CsSnBi in P-4m2; r²SCAN; density 5.81 g/cm^3; energy relative to the most stable decomposition products 7 meV per atom; cohesive energy of the solid 2.45 eV/atom
ordered Sn₀.₂₅Ge₀.₇₅O₂ in Cmmm, temperature: 300, carriers: electrons, doping: 19; r²SCAN; longitudinal modulus CL as entered in AMSET 411 GPa
TaC in P6₃/mmc; r²SCAN; ΔEf -0.67 eV/atom; vs experiment: TaC (Fm-3m): formation enthalpy = -34.1 kcal/mol, or -0.739 eV/atom (298.15 K)
Zn₂SnSiAs₄ in I4̄; r²SCAN; modulus of elasticity in shear 41 GPa; Young's modulus 102 GPa
zircon-type ZrSiO₄, temperature: 300; Boltzmann equation in r²SCAN; r2SCAN direction-averaged lattice thermal conductivity κL at 300 K 21.0 W/mK; smallest principal value of the lattice thermal conductivity tensor at 300 K from the Boltzmann transport equation with r²SCAN 19.65 W/mK; lattice thermal conductivity anisotropy ratio κ_max/κ_min at 300 K (BTE, r2SCAN) 1.21; r2SCAN Boltzmann-equation mean phonon linewidth relative to frequency at 300 K 0.90 %; coherence fraction κC/(κP + κC) at 300 K from r2SCAN BTE calculations 2.00 %; vs experiment: thermal conductivity = 5.02 W/(m K) (zircon, ceramic, 298 K)
TaWSi₄ in P4/mmm, (001) facet; r²SCAN+rVV10; surface energy per unit area 2.73 J/m^2
AgInS₂ in Fd3̄m, (100) facet; r²SCAN; surface energy per unit area 0.39 J/m^2
Ga4Si3O12 in I-42d; r²SCAN; V/N 10.1 A^3/atom
Ir₅Sn₆Bi in I4mm; r²SCAN; V/N 20.3 A^3/atom
nevskite (BiSe); r²SCAN+rVV10; ΔEf -0.36 eV/atom; vs experiment: formation enthalpy = -44 kJ/mol (298.15 K, solution calorimetry)
Ta₃SiN₄ in Pm3̄m; r²SCAN; intermediate principal plasma energy normalized to the largest 1; flat-surface solar absorptance 22 %; daylight transmittance at a film thickness of 200 nm 0.00 %; localised surface plasmon Q factor (−ε1/ε2) for 555 nm light 0.94; reflectivity at 555 nm 71 %; difference in reflectivity between polarization directions at a wavelength of 555 nm 0 points
Ni4Ta2O9 in P-3c1; Boltzmann equation in r²SCAN+U; proportion of κ_lat due to intermode phonon tunnelling at 300 K (Boltzmann transport, r²SCAN+U) 5.44 %; average phonon linewidth-to-frequency ratio at 300 K from the Boltzmann transport equation with r2SCAN+U 2.10 %